{"formula": "metathesis reaction IrH2F4 + SiH4 → IrH3F3 + SiH3F in the gas phase", "xc": "r2SCAN-D4//ωB97X-D3(BJ)", "remark": "not checked against measurements; a species has a lower, rearranged form; strong spin-orbit coupling is left out; a species is a high-lying quartet, not what would really form", "reaction enthalpy at 298 K [kJ/mol]": -68.3}